Compound & Theory & Remark & Result \\
\hline
C2/c Y2MoO6(100) on P-43m Cu3NbS4(100), fit 2 & r²SCAN+rVV10 & - & shortest nearest-neighbor distance across the interface 1.86 angstrom \\
P4/nmm TaMoN(001) deposited on P2/c ScNbO$_{4}$(010) & r²SCAN+rVV10 & this method failed a lab check: work of separation & W$_{sep}$ 1.66 J/m^2 \\